Calculated properties

Formula & Space group & Theory & Remark & ΔE_mix vs. I-4 Cs2CdGeO4 and I-4 Cs2CdGeS4 [meV/atom] \\
\hline
triclinic Cs2CdGeS3O & P1, triclinic & PBEsol+D3(BJ) & doubtful: it includes the strain energy of another functional's geometry & 13.76 \\